First-principles data

## Si2H6 adsorbed on F-terminated Si(100)-(2×1) with one F per dimer atom, coverage 0.85 per nm², intact
r2SCAN+rVV10 results
remark: at best metastable, as a reacted form is lower in r2SCAN+rVV10
surface deformation energy: 0.06 eV
molecular deformation energy on adsorption: 0.06 eV
interaction energy between the distorted adsorbate and distorted surface: -0.51 eV
nonlocal dispersion contribution to the adsorption energy: -0.28 eV

## MoF6 adsorbate on a fluorinated α-Al2O3(0001) slab, 15.3 bridging F atoms/nm², coverage 0.73 per nm², intact
r2SCAN+rVV10 results
surface deformation energy: 0.00 eV
molecular deformation energy on adsorption: 0.00 eV
interaction energy between the distorted adsorbate and distorted surface: -0.28 eV
nonlocal dispersion contribution to the adsorption energy: -0.21 eV

## InMe3 adsorbed on bare β-Mo2N(001), coverage 0.69 per nm², intact
r2SCAN+rVV10 results
remark: the surface is metastable, as it has a lower form; at best metastable, as a reacted form is lower in r2SCAN+rVV10
surface deformation energy: 0.25 eV
molecular deformation energy on adsorption: 1.78 eV
interaction energy between the distorted adsorbate and distorted surface: -4.54 eV
nonlocal dispersion contribution to the adsorption energy: -0.67 eV

## CHF3 adsorbed on 4H-SiC(0001), with one H on each top Si atom, coverage 1.02 per nm², intact
r2SCAN+rVV10 results
surface deformation energy: 0.00 eV
molecular deformation energy on adsorption: 0.00 eV
interaction energy between the distorted adsorbate and distorted surface: -0.14 eV
nonlocal dispersion contribution to the adsorption energy: -0.11 eV
ΔZPE_ads: 0.01 eV
highest harmonic vibrational frequency of the adsorbate: 3095 cm^-1

## EtSH adsorbed on fluorinated monoclinic HfO2(-111), with 18.3 F per nm², coverage 0.76 per nm², intact
r2SCAN+rVV10 results
remark: the surface is metastable, as it has a lower form; a bond of the surface opens
surface deformation energy: 0.49 eV
molecular deformation energy on adsorption: 0.02 eV
interaction energy between the distorted adsorbate and distorted surface: -1.46 eV
nonlocal dispersion contribution to the adsorption energy: -0.32 eV

## hydroxylated wurtzite ZnO(10-10) with 3.0 terminal OH, 3.0 bridging OH and 3.0 H2O per nm², with RuO4 adsorbed, coverage 0.75 per nm², intact
r2SCAN+rVV10 results
surface deformation energy: 0.02 eV
molecular deformation energy on adsorption: 0.01 eV
interaction energy between the distorted adsorbate and distorted surface: -0.66 eV
nonlocal dispersion contribution to the adsorption energy: -0.30 eV
ΔZPE_ads: 0.01 eV
highest harmonic vibrational frequency of the adsorbate: 981 cm^-1

## ZrCl4 on the bare TiN(100) surface, coverage 0.86 per nm², intact
r2SCAN+rVV10 results
surface deformation energy: 0.83 eV
molecular deformation energy on adsorption: 2.55 eV
interaction energy between the distorted adsorbate and distorted surface: -7.25 eV
nonlocal dispersion contribution to the adsorption energy: -0.71 eV
ΔZPE_ads: 0.04 eV
highest harmonic vibrational frequency of the adsorbate: 329 cm^-1

## Al(NMe2)3 adsorbed on Ru(0001), with a quarter layer of O in hcp hollows (2×2), coverage 0.99 per nm², intact
r2SCAN+rVV10 results
surface deformation energy: 0.17 eV
molecular deformation energy on adsorption: 1.11 eV
interaction energy between the distorted adsorbate and distorted surface: -4.56 eV
nonlocal dispersion contribution to the adsorption energy: -1.04 eV

## bis(1-dimethylamino-2-methyl-2-propoxo)tin adsorbed on bare Cu(111), coverage 0.67 per nm², intact
r2SCAN+rVV10 results
remark: partly dissociated, with a bond stretched by over 18%
surface deformation energy: 0.18 eV
molecular deformation energy on adsorption: 0.67 eV
interaction energy between the distorted adsorbate and distorted surface: -3.08 eV
nonlocal dispersion contribution to the adsorption energy: -1.22 eV

## benzotriazole adsorbed on β-Si3N4(0001) with 6.0 F and 6.0 NH per nm², coverage 0.67 per nm², intact
r2SCAN+rVV10 results
surface deformation energy: 0.05 eV
molecular deformation energy on adsorption: 0.01 eV
interaction energy between the distorted adsorbate and distorted surface: -0.77 eV
nonlocal dispersion contribution to the adsorption energy: -0.32 eV

## (bis(trimethylsilyl)amido)diethylindium adsorbed on α-cristobalite SiO2(101) with 4.9 single silanols per nm², coverage 0.61 per nm², intact
r2SCAN+rVV10 results
surface deformation energy: 0.33 eV
molecular deformation energy on adsorption: 0.34 eV
interaction energy between the distorted adsorbate and distorted surface: -1.84 eV
nonlocal dispersion contribution to the adsorption energy: -0.73 eV

## NF3 adsorbed on the clean Mo(110) surface, coverage 0.89 per nm², intact
r2SCAN+rVV10 results
remark: at best metastable, as a reacted form is lower in r2SCAN+rVV10
surface deformation energy: 0.05 eV
molecular deformation energy on adsorption: 0.02 eV
interaction energy between the distorted adsorbate and distorted surface: -0.57 eV
nonlocal dispersion contribution to the adsorption energy: -0.24 eV
ΔZPE_ads: -0.01 eV
highest harmonic vibrational frequency of the adsorbate: 764 cm^-1

## NF3 adsorbed on bare Co(0001), coverage 1.19 per nm², intact
r2SCAN+rVV10 results
remark: at best metastable, as a reacted form is lower in r2SCAN+rVV10
surface deformation energy: 0.12 eV
molecular deformation energy on adsorption: 0.02 eV
interaction energy between the distorted adsorbate and distorted surface: -0.55 eV
nonlocal dispersion contribution to the adsorption energy: -0.24 eV
ΔZPE_ads: 0.00 eV
highest harmonic vibrational frequency of the adsorbate: 778 cm^-1

## trifluoroacetylacetone (enol) adsorbed on bare RuAl(110), coverage 1.00 per nm², intact
r2SCAN+rVV10 results
surface deformation energy: 0.41 eV
molecular deformation energy on adsorption: 2.58 eV
interaction energy between the distorted adsorbate and distorted surface: -5.07 eV
nonlocal dispersion contribution to the adsorption energy: -0.69 eV

## H2 adsorbed on Si0.5Ge0.5(100)-(2×1), with one Cl on each dimer atom, coverage 0.82 per nm², intact
r2SCAN+rVV10 results
remark: one random arrangement of the alloy
surface deformation energy: 0.00 eV
molecular deformation energy on adsorption: 0.00 eV
interaction energy between the distorted adsorbate and distorted surface: -0.04 eV
nonlocal dispersion contribution to the adsorption energy: -0.03 eV
ΔZPE_ads: 0.03 eV
highest harmonic vibrational frequency of the adsorbate: 4408 cm^-1

## H2O on the (0001) surface of θ-TaN with a full NH layer in the positions of the next N, coverage 1.12 per nm², intact
r2SCAN+rVV10 results
remark: an idealized termination
surface deformation energy: 0.05 eV
molecular deformation energy on adsorption: 0.00 eV
interaction energy between the distorted adsorbate and distorted surface: -0.37 eV
nonlocal dispersion contribution to the adsorption energy: -0.11 eV
ΔZPE_ads: 0.06 eV
highest harmonic vibrational frequency of the adsorbate: 3859 cm^-1

## SnCl4 adsorbed on a free monolayer of MoS2, coverage 0.72 per nm², intact
r2SCAN+rVV10 results
surface deformation energy: 0.00 eV
molecular deformation energy on adsorption: 0.00 eV
interaction energy between the distorted adsorbate and distorted surface: -0.42 eV
nonlocal dispersion contribution to the adsorption energy: -0.33 eV
ΔZPE_ads: 0.01 eV
highest harmonic vibrational frequency of the adsorbate: 397 cm^-1

## atomic H adsorbed on fluorinated rutile TiO2(110), with 5.2 terminal F and 5.2 bridging F per nm², coverage 0.87 per nm²
r2SCAN+rVV10 results
remark: a self-trapped state could be lower; the gap nearly closes, so it's sensitive to the cell and method; the surface is metastable, as it has a lower form
surface deformation energy: 2.05 eV
interaction energy between the distorted adsorbate and distorted surface: -4.88 eV
nonlocal dispersion contribution to the adsorption energy: -0.01 eV
ΔZPE_ads: 0.27 eV
highest harmonic vibrational frequency of the adsorbate: 2295 cm^-1

## atomic O adsorbed on bare monoclinic WO3(001), coverage 0.92 per nm²
r2SCAN+rVV10 results
surface deformation energy: 1.61 eV
interaction energy between the distorted adsorbate and distorted surface: -3.49 eV
nonlocal dispersion contribution to the adsorption energy: -0.12 eV
ΔZPE_ads: 0.09 eV
highest harmonic vibrational frequency of the adsorbate: 978 cm^-1

## hexafluorobutadiene adsorbed on bare CoSi2(111), ending in a Si-Co-Si trilayer, coverage 0.91 per nm², intact
r2SCAN+rVV10 results
remark: at best metastable, as a reacted form is lower in r2SCAN+rVV10
surface deformation energy: 0.26 eV
molecular deformation energy on adsorption: 2.98 eV
interaction energy between the distorted adsorbate and distorted surface: -4.97 eV
nonlocal dispersion contribution to the adsorption energy: -0.52 eV

## GaMe3 adsorbed on bare Ge(100), with buckled dimers (p(2×2)), coverage 0.78 per nm², intact
r2SCAN+rVV10 results
remark: distant slab atoms move, so it may depend on the cell's size; at best metastable, as a reacted form is lower in r2SCAN+rVV10
surface deformation energy: 0.23 eV
molecular deformation energy on adsorption: 0.13 eV
interaction energy between the distorted adsorbate and distorted surface: -0.93 eV
nonlocal dispersion contribution to the adsorption energy: -0.33 eV

## 2,2,6,6-tetramethyl-3,5-heptanedione (enol) adsorbed on hydroxylated monoclinic ZrO2(-111), with 4.5 bridging OH per nm², coverage 0.56 per nm², intact
r2SCAN+rVV10 results
remark: at best metastable, as a reacted form is lower in r2SCAN+rVV10
surface deformation energy: 0.23 eV
molecular deformation energy on adsorption: 0.12 eV
interaction energy between the distorted adsorbate and distorted surface: -1.73 eV
nonlocal dispersion contribution to the adsorption energy: -0.71 eV

## pyridine adsorbed on bare GaAs(110), coverage 0.74 per nm², intact
r2SCAN+rVV10 results
surface deformation energy: 0.20 eV
molecular deformation energy on adsorption: 0.02 eV
interaction energy between the distorted adsorbate and distorted surface: -1.61 eV
nonlocal dispersion contribution to the adsorption energy: -0.32 eV

## OH on the bare GaN(10-10) surface, coverage 1.01 per nm², intact
r2SCAN+rVV10 results
surface deformation energy: 0.85 eV
molecular deformation energy on adsorption: 0.00 eV
interaction energy between the distorted adsorbate and distorted surface: -3.76 eV
nonlocal dispersion contribution to the adsorption energy: -0.08 eV
ΔZPE_ads: 0.14 eV
highest harmonic vibrational frequency of the adsorbate: 3768 cm^-1